| Formula | Space group | System | Functional | Remark | Surface energy [J/m²] |
|---|---|---|---|---|---|
| (100)-oriented CoPt3Si8 surface | Pm-3m | no spin | r2SCAN | - | 1.38 |
| CaNi7O12 | Im-3 | (100) surface | r2SCAN | - | 1.37 |
| Tl2Cu2ZrTe4 | C222 | (010) surface, another cut | r²SCAN+rVV10 | may be polar | 0.55 |
| (010)-oriented BiCu3S3 surface | P212121 | - | r²SCAN+rVV10 | - | 0.59 |
| (11-1)-oriented ordered Cd0.5Zn0.5Te0.25Se0.75 surface | C2 | - | r2SCAN | - | 0.35 |
| Zr3Si | P42/n | (100) surface | r²SCAN+rVV10 | - | 2.16 |
| (010)-oriented PdSi15C16 surface | Cm | - | r2SCAN | - | 2.47 |
| (010)-oriented CuGeSiP3 surface | Cm | - | r2SCAN | - | 0.87 |
| (30-31)-oriented YRu3Si2 surface | P6/mmm | - | r2SCAN | - | 2.07 |
| (011)-oriented C4P2F12 surface | P-1 | - | r²SCAN+rVV10 | - | 0.10 |
| (10-14)-oriented NaGdSe2 surface | R-3m | - | r2SCAN | - | 0.43 |
| TaFe2B2 | I4/mmm | (110) surface | r2SCAN | - | 2.95 |
| BaCuO2 | Cmcm | (001) surface | r2SCAN | - | 0.76 |
| (100)-oriented Hf3Zn3N surface | Fd-3m | - | r2SCAN | - | 2.11 |
| (110)-oriented Au3Al(NO2)4(NO3)16 surface | P-1 | - | r²SCAN+rVV10 | - | 0.23 |
| Mg2PtCu3 | R-3m | (02-21) surface | r2SCAN | - | 1.50 |
| (101)-oriented Nb5GaSn2 surface | I4/mcm | - | r²SCAN+rVV10 | - | 2.16 |
| Ba2CuO3 | Immm | (001) surface | r²SCAN+rVV10 | - | 0.61 |
| InF (indium monofluoride) | Pbcm | (001) face | r²SCAN+rVV10 | - | 0.28 |
| (211)-oriented A15 Nb3Os surface | Pm-3n | - | r2SCAN | - | 2.92 |
| NaCN2H (sodium hydrogen cyanamide) | Pbcm | (011) face | r2SCAN | - | 0.31 |
| (10-1)-oriented LiLa(CO3)2 surface | C2/c | - | r2SCAN | - | 0.46 |
| (10-11)-oriented Pd3S8 surface | R-3 | - | r2SCAN | - | 0.31 |
| (0001)-oriented PbBi2Se4 surface | R-3m | - | r²SCAN+rVV10 | - | 0.15 |
| (001)-oriented NbBrCl4 surface | P-1 | - | r²SCAN+rVV10 | - | 0.12 |
| CaPd3V4O12 | Im-3 | (110) surface | r2SCAN | - | 0.95 |
| SrSiO3 | Pm-3m | (211) surface | r2SCAN | - | 0.51 |
| (110)-oriented W3Si4 surface | I4/mmm | - | r²SCAN+rVV10 | - | 2.68 |
| Y6In3O2 | I4/mmm | (001) surface | r²SCAN+rVV10 | - | 0.83 |
| (001)-oriented BaTl8 surface | I4/mmm | - | r²SCAN+rVV10 | - | 0.54 |
| AgSbSe2 (silver antimony selenide) | R-3m | (11-23) face | r2SCAN | perhaps lowered by a distortion | 0.29 |
| (221)-oriented Ti2TaSi2 surface | P4/mbm | - | r2SCAN | - | 2.44 |